DFT results

Crystal, Space group, Method, Remark, Electron effective mass [m0]
LuTaS4, "C2/c, #15", DFT (PBEsol), doubtful: the gap is so narrow that the bands may be inverted, 0.33
silver aluminium telluride (AgAlTe2), "P-4m2, #115", WC, -, 0.09
ZrRuBr6, P31m, rVV10, -, 1.66
ordered Ga1.5Al1.5BP4, "R3m, #160", hybrid DFT (HSE06), -, 0.29